Ba5Ni2Bi (I4/mcm) | r2SCAN | shear modulus of elasticity: 8 GPa | Young modulus: 21 GPa
ordered Ta0.5Nb0.5 (P4/nmm) | r2SCAN | shear modulus of elasticity: 46 GPa | Young modulus: 128 GPa
BaGd2NiO5 (Immm) | r2SCAN | shear modulus of elasticity: 70 GPa | Young modulus: 180 GPa
disodium peroxide (R-3m) | r2SCAN | shear modulus of elasticity: 20 GPa | Young modulus: 54 GPa
TiTaVO6 (P42nm) | r2SCAN+U | shear modulus of elasticity: 93 GPa | Young modulus: 247 GPa
KPa3O8 (R-3m) | r2SCAN+rVV10 | shear modulus of elasticity: 51 GPa | Young modulus: 134 GPa
ZrC53 (F-43m) | r2SCAN | shear modulus of elasticity: 352 GPa | Young modulus: 822 GPa
TaS2Cl2 (Fddd) | r2SCAN | shear modulus of elasticity: 22 GPa | Young modulus: 53 GPa